compound, space group, theory, formation energy per atom [eV/atom], expt.
CuW3TeI5, P-1, r²SCAN+rVV10, -0.16, -
LiCu2AsSe4, I-4, r²SCAN+rVV10, -0.38, -
orthorhombic MnNiGe, -, r²SCAN, -0.32, -
LiCrO2, Fd-3m, PBE+U, -2.37, -
RbLiZnBr4, I-4, r²SCAN, -1.50, -
MgZrNb2S6, Cm, r²SCAN, -1.48, -
Ca3SnTe4, R-3m, r²SCAN, -1.49, -
SrCaIrH5, P4/nmm, r²SCAN, -0.71, -
InTa7O19, P-6c2, HSE, -2.79, -
Pa2USn, I4/mcm, r²SCAN, -0.16, -
Na2O, Pnma, r²SCAN, -1.27, Na2O (Fm-3m): formation enthalpy -414.22 kJ/mol (298.15 K)
K2SeBr6, P-3, optB86b-vdW, -0.90, -